With r²SCANh, we obtain for LiCdBO3 (#174) a theoretical band gap of 3.63 eV. Calculations on CsTlAg2Se2 (#164) with hybrid DFT (HSE06) yield a theoretical band gap of 1.00 eV. With hybrid DFT (HSE06), we obtain for LuIrSe3 (#62) a theoretical band gap of 1.51 eV. Calculations on Ca2BiVO6 (#36) with hybrid DFT (HSE06) yield a theoretical band gap of 4.21 eV. Calculations on MgMn3Fe3SiP3 (#187) with DFT-PBE yield a theoretical band gap of 0.00 eV. With PBE0, we obtain for CsBiF6 (#225) a theoretical band gap of 6.76 eV. With hybrid DFT (HSE06), we obtain for Ba7O2(O2)5 (#139) a theoretical band gap of 2.81 eV. Calculations on BaMg4GeSb2 (#166) with hybrid DFT (HSE06) yield a theoretical band gap of 0.84 eV.